Computed values

| Crystal | Symmetry | Theory | max. atomic moment [μB] | μ_0M_s [T] | Energy advantage of parallel spin alignment over the best alternative arrangement [meV per magnetic atom] |
|---|---|---|---|---|---|
| K₂MnCl₂F₄ | #139 | r²SCAN | 2.48 | 0.18 | 0.0 |